| Compound | Theory | Remark | Result |
|---|---|---|---|
| Cu monomer on W(110) with a quarter of the first-layer atoms replaced by Cr | DFT-PBEsol | not checked against measurements; the added element's arrangement is assumed | hopping barrier along the easiest diffusion direction 0.458 eV |
| a single Cu adatom on one layer of pseudomorphic Pd on Ru(0001) | DFT-PBEsol | not checked against measurements; the added element's arrangement is assumed | hopping barrier along the easiest diffusion direction 0.102 eV |
| Ru monomer on Cu(111) with a quarter of the first-layer atoms replaced by Ga | DFT-PBEsol | not checked against measurements; the added element's arrangement is assumed | hopping barrier along the easiest diffusion direction 0.113 eV; activation barrier for atomic exchange between the adatom and the surface layer 0.606 eV |